* amorphous In-Ga-O with In:Ga = 1:2, In atom (bonded to 6 O; 3.57 Å from the defect) at an O vacancy holding one H (charge +1; as H on metal; the missing O was bonded to 2 Ga; nearest metals Ga at 1.8 Å, Ga at 2.0 Å, Ga at 2.7 Å, In at 3.3 Å and In at 3.6 Å): HSE06 on r2SCAN geometries (remark: such values missed their lab check, which had only other elements; a learned potential made the glass) ¹¹⁵In quadrupole coupling C_Q (eQV_zz/h) 234 MHz
* Ta diffusion along the coincidence interface of Ru(0001) with Si-terminated 3C-SiC(111), lattices matched 4:3 by surface cells, in-plane rotation 30°, SiC lattice strained to fit by 1.4% and 1.4%: RPBE (remark: the same calculation in r2SCAN missed its lab check; an idealized interface) activation energy for diffusion along [2-1-10] (including any defect formation energy) 4.46 eV, activation energy for diffusion along [01-10] (including any defect formation energy) 4.46 eV, activation energy in the easiest direction minus the bulk value -0.29 eV, activation energy in the easiest direction minus the bulk value, plus the segregation energy -1.12 eV
* GaN(0001):F (3 F per 4 top Ga) + 5.7 HF nm⁻², reaction HF(g) → HF(surface, split or whole), lateral cell area of 1.05 nm²: r2SCAN+rVV10 (remark: not checked against measurements; a rebuilt layer, which a real surface needn't reach; the polar slab has an unscreened field) avg. reaction energy, zero to current coverage -1.52 eV, average ΔE of reaction over the coverage range from 3.8 per nm² to the present coverage -1.18 eV
* surface reaction SiHCl3(ads) → SiHCl2(ads) + Cl(ads) on Ni/Si-terminated NiSi(111) initially covered with PF3 at 2.6 per nm², simulation cell of 1.16 nm² in the surface plane: r2SCAN+rVV10//rev-vdW-DF2 (remark: the same calculation in rev-vdW-DF2 missed its lab check on clean surfaces' barriers; the layer rearranges into a higher form than its reference, and a lower one may exist; the saddle is mainly another motion than the bond's breaking; it binds differently on the clean surface) transition-state destabilisation relative to the clean surface, both energies referenced to the gas (positive = less stable) -0.05 eV
* a-In–Ga–Zn–O with cation ratio In:Ga:Zn = 2:1:3, In atom (bonded to 6 O; 3.62 Å from the defect) at interstitial H (charge -1; as a hydroxyl; nearest metals In at 2.3 Å, In at 2.5 Å, Zn at 2.5 Å, Zn at 2.6 Å and Zn at 2.7 Å): HSE06 on r2SCAN geometries (remark: such values missed their lab check, which had only other elements; a learned potential made the glass; metals trap two of the electrons, and in HSE06 such forms are almost never as stable as charge +1) ¹¹⁵In quadrupole coupling C_Q (eQV_zz/h) 186 MHz
* TiSi2 [Fddd], dissolved Cd, rich limits set by the pure elements or spontaneous vacancies, ignoring other compounds: optB86b-vdW on r2SCAN geometries (remark: the same calculation in r2SCAN missed its lab check) equilibrium activation energy for diffusion by the Si vacancy mechanism, relative to its most stable site (Ti-rich limit) 2.11 eV, Q (V_Si mechanism, equilibrium, Si-rich, from the most stable site) 2.94 eV
* rearranged form of bare β-Ga2O3(010), then modified (O replaced by 2 Cl: 0.7 per nm²), recoil ejection of GaCl from the surface, GaCl (bridging ligands included) given a 10.31 eV kick normal to and out of the surface, 3 Ga-O and 1 Cl-Ga bonds to the surface, Ga lying 0.93 Å below the top atom, 1.37 nm² lateral cell, 0 K, one MD run, desorbing fragment = kicked atoms with retained ligands, minus any fragments that broke loose: r2SCAN molecular dynamics total on-site magnetic moment of the departing fragment's atoms at 13.49 fs 0.00 μ_B, total on-site magnetic moment of the departing fragment's atoms at 26.52 fs 0.00 μ_B, total on-site magnetic moment of the departing fragment's atoms at 42.05 fs 0.00 μ_B, total on-site magnetic moment of the departing fragment's atoms at 62.44 fs 0.00 μ_B, total on-site magnetic moment of the departing fragment's atoms at 85.98 fs 0.00 μ_B, total on-site magnetic moment of the departing fragment's atoms at 112.21 fs 0.00 μ_B
* GaMe3 adsorbed on β-Si3N4(0001) with 6.0 Si-H and 6.0 NH per nm², intact molecule, surface coverage 0.67 nm^-2: r2SCAN+rVV10 shortest bond length between an Ga atom of the adsorbate and an N atom of the surface 2.45 Å, largest change in gallium-carbon bond length on adsorption 0.023 Å
* amorphous In-Zn oxide (In:Zn = 1:5), Zn atom (neighbours O at 1.94, 1.97 and 1.97 Å; H at 1.69 Å; nearest metal Zn at 2.90 Å; 1.69 Å from the defect) at two interstitial H from a split H2 (charge 0; as one H on metal and a hydroxyl; the metals nearest to either H are Zn at 1.7 Å, Zn at 1.7 Å, Zn at 2.3 Å, Zn at 2.4 Å and Zn at 2.6 Å): HSE06 on r2SCAN geometries (remark: such values missed their lab check; a learned potential made the glass) ⁶⁷Zn NMR quadrupolar coupling parameter C_Q -11.7 MHz, asymmetry parameter η of the electric field gradient tensor 0.70
* added Sb atom in a-Pd80Si20, largest-void insertion with ionic relaxation, mean of the per-site values: DFT (r2SCAN) (remark: a learned potential made the glass) net atomic charge of Sb at its resting site from Bader analysis 0.66 e, Bader volume of Sb at its equilibrium site 17.0 Å^3, magnetic moment of Sb at rest 0 μ_B, separation of the antimony atom from its closest neighbor in the relaxed state 2.60 Å
* surface step IrCl3* + Si* → IrCl2* + SiCl* on an Ir(111) slab carrying 7.8 preadsorbed Si atoms per nm², simulation cell of 1.03 nm² in the surface plane: RPBE//rev-vdW-DF2 (remark: only an estimate, as no saddle converged; the clean surface's value is doubtful; the top lies below the separated reactants or products) transition-state destabilisation relative to the clean surface, both energies referenced to the gas (positive = less stable) -0.12 eV
* fluorinated monoclinic HfO2(001) with a bridging-F coverage of 7.6 nm⁻², recoil ejection of Hf from the surface, kick 50° from the outward normal at a random open azimuth to the Hf atom, which has 4 Hf-O and 2 Hf-F bonds to the surface and lies 1.13 Å below the highest atom, 1.06 nm² cell at 0 K, one trajectory after a recoil of 36.23 eV, the departing fragment being the kicked atoms with any ligands that hung on them, less any that have broken away: r2SCAN molecular dynamics (remark: may be off, as the trajectory didn't conserve energy well) largest surface-ward force on the departing fragment 7.52 eV/Å, rise of the leaving fragment at the point of greatest force pulling it back 2.36 Å
* HfSiO4 [I41/amd, #141], Sn incorporated on the Hf sublattice, +1 charge state, S = 1/2, symmetry close to C1: r2SCAN on HSE06 geometries total spin population on the Hf atoms -0.02 electrons, total spin population on the O atoms 1.03 electrons, total spin population on the Si atoms -0.01 electrons, total spin population on the Sn atoms 0.00 electrons
* interstitial H in amorphous In-Ti oxide (In:Ti = 5:1), 155-atom sample no. 4: DD-PBE0 (remark: a learned potential made the glass; the activation energy is too high, to judge by measurements on In-Ga-Zn oxides) effective long-range hopping barrier with the deepest site as energy zero, charge +1 1.10 eV
* H-covered Si(111) with one adatom bound to each topmost Si, etch step (*Si)3Si(CH3) + HF(g) → (*Si)2SiF(CH3) + *SiH (HF breaking the Si-Si back bond), periodic slab with a lateral area of 1.15 nm²: HSE06-D3(BJ)//r2SCAN+rVV10 with a ωB97M-V cluster correction (remark: r2SCAN+rVV10 missed its lab check on barriers; a lower path may exist) E(TS) − E(adsorbed reactants) 2.19 eV, transition-state energy relative to the separated reactants 2.06 eV, backward barrier 2.29 eV
* free-standing brookite TiO2 nanosheet with (210) faces and 4 cation layers, planes indexed using lattice constants 9.2, 5.4, 5.1 Å, after adsorption of 7 H2O on each face of the 73 Å² cell: one-shot HSE06 on r2SCAN+rVV10 orbitals and geometries (remark: not checked against measurements; these methods wrongly put other TiO2 phases below rutile) 0 K formation energy E_f relative to bulk rutile (P42/mnm) and H2O(g) -173.1 meV per cation, energy of the bulk counterpart above bulk rutile (P42/mnm) -42.7 meV per cation